Simulation summary

Formula; Symmetry; Theory; Remark; Result
CaMg6Ag6; Immm; r²SCAN; -; "first-neighbor distance r(Ag–Ag) 2.80 Å; minimum magnesium–silver bond distance d_min 2.81 Å; minimum calcium–magnesium bond distance d_min 3.27 Å"
Ca2PtAl3; P6_3/mmc, #194; r²SCAN; -; "principal EFG component V_zz at the Ca site 1.38 ×10²¹ V/m²; EFG asymmetry parameter η at the Ca site 0.00; magnitude of the Ca quadrupole coupling constant 1.36 MHz; highest Ca NQR frequency 0.292 MHz; principal EFG component V_zz at the Al site -1.42 ×10²¹ V/m²; EFG asymmetry parameter η at the Al site 0.10"
Cs3BaPb2F9; P-3m1, #164; HSE; -; "calculated E_g (direct) 5.07 eV; calculated electronic band gap E_g with SOC included 4.30 eV; calculated SOC-corrected minimum direct gap 4.30 eV"
Zr2Ga2Al; P4/mbm, #127; r²SCAN; -; "average atomic basin volume of zirconium from Bader analysis 16.0 Å3; average atomic basin volume of gallium from Bader analysis 22.6 Å3; average atomic basin volume of aluminum from Bader analysis 14.2 Å3"
HfIr; Cmcm, #63; r²SCAN; -; ρλ along the worst axis 70.9 ×10⁻¹⁶ Ω m²
Rb3Y2HfS6; C2/m, #12; r²SCAN+rVV10; -; "density of states at the Fermi energy including spin-orbit interaction 0.34 per eV per atom; E_coh with spin-orbit coupling 4.97 eV per atom"
ZrAu4; Pnma, #62; r²SCAN; -; ρλ along the worst axis 26.3 ×10⁻¹⁶ Ω m²
NaSn5; P-42_1m, #113; r²SCAN; -; "principal EFG component V_zz at the Na site -0.58 ×10²¹ V/m²; EFG asymmetry parameter η at the Na site 0.86; magnitude of the Na quadrupole coupling constant 1.46 MHz; highest Na NQR frequency 0.815 MHz"
Ba2YAg3Bi4; P-4m2, #115; r²SCAN+rVV10; -; "interband imaginary permittivity ε″ at 0.5 eV 35; interband imaginary permittivity ε″ at 0.75 eV 9.6; interband imaginary permittivity ε″ at 1 eV 8.0; interband imaginary permittivity ε″ at 1.25 eV 5.7; interband imaginary permittivity ε″ at 1.5 eV 8.0; interband imaginary permittivity ε″ at 2 eV 13"
MnFe2Sn3; Cmmm, #65; r²SCAN; -; "Mn 3d projected DOS at the Fermi level (states/eV per Mn atom) 0.60; Fe 3d projected DOS at the Fermi level (states/eV per Fe atom) 0.88; Sn 5s projected DOS at the Fermi level (states/eV per Sn atom) 0.070; Sn 5p projected DOS at the Fermi level (states/eV per Sn atom) 0.31"
Mg2MnAl3S8; R-3m; r²SCAN with spin–orbit coupling; -; "MAE per unit volume -0.0087 MJ/m³; E_MCA -0.014 meV per magnetic atom; μ₀M_spin 0.18 T"
HfTiAs; I4/mmm, #139; r²SCAN; -; "elastic stiffness constant C11 223 GPa; elastic stiffness constant C12 131 GPa; elastic stiffness constant C13 94.9 GPa; elastic stiffness constant C33 278 GPa; elastic stiffness constant C44 69.2 GPa; elastic stiffness constant C66 138 GPa"
BaSn2GeBr8; P2/m, #10; r²SCAN+rVV10; -; heat of formation -1.11 eV per atom
Na3PrAc2Te6; C2/m, #12; r²SCAN+rVV10; -; "electron effective mass along b 0.40 m_e; electron mass 17° off the ab-plane normal 0.46 m_e; electron effective mass at 17° from the a axis 0.57 m_e"
Ba2ScTaS6; R-3m; r²SCAN; -; "dE_g/dP -47.6 meV/GPa; calculated band gap volume deformation potential 2.78 eV; calculated volume deformation potential of the minimum direct band gap 2.78 eV; bulk modulus (K) 58.4 GPa"
LiLaBiH; P4/nmm; r²SCAN; -; "magnitude of the La quadrupole coupling constant 33.9 MHz; highest La NQR frequency 7.25 MHz; principal EFG component V_zz at the Bi site 12.6 ×10²¹ V/m²; EFG asymmetry parameter η at the Bi site 0.00; magnitude of the Bi quadrupole coupling constant 128 MHz; highest Bi NQR frequency 21.4 MHz"
monoclinic Cr3Se4; -; r²SCAN; -; "Cr 3d projected DOS at the Fermi level (states/eV per Cr atom) 0.37; Se 4p projected DOS at the Fermi level (states/eV per Se atom) 0.14"
RbAg5F8; C2/m, #12; r²SCAN; -; atomic volume 15.3 Å³/atom
ZrIrPtCu; Pmmm, #47; r²SCAN; metallic, and in good metals electrons carry most of the heat; "B/G ratio 2.39; longitudinal elastic wave velocity (v_l) 4.83 km s⁻¹; transverse speed of sound 2.50 km s⁻¹; average sound speed v_avg 2.80 km s⁻¹; T_D 336 K; minimum lattice thermal conductivity 0.89 W m-1 K-1"
Ba6Rh2PtAg; R3, #146; r²SCAN; -; "number of 4d electrons per silver atom in filled states 9.9; centroid of the occupied Ag 4d PDOS (E_F = 0) -5.01 eV"
VCu2; P6/mmm, #191; r²SCAN; -; "position of the reflectivity dip 520 nm; minimum reflectance of the dip 59 %"
Er4Rh7Sb6; Im-3m, #229; r²SCAN; metallic, and in good metals electrons carry most of the heat; "κ_e (Wiedemann–Franz, 300 K) 9.0 W m-1 K-1; B/G ratio 2.22; longitudinal elastic wave velocity (v_l) 4.51 km s⁻¹; transverse speed of sound 2.39 km s⁻¹; average sound speed v_avg 2.67 km s⁻¹; T_D 296 K; minimum lattice thermal conductivity 0.72 W m-1 K-1"
Al6C3N2; R-3m, #166; r²SCAN; -; "interband imaginary permittivity ε″ at 3 eV 1.2; interband imaginary permittivity ε″ at 5 eV 4.7"
TbCuSb2; P4/nmm; r²SCAN; -; "principal EFG component V_zz at the Cu site 0.07 ×10²¹ V/m²; EFG asymmetry parameter η at the Cu site 0.00; magnitude of the Cu quadrupole coupling constant 0.349 MHz; highest Cu NQR frequency 0.174 MHz"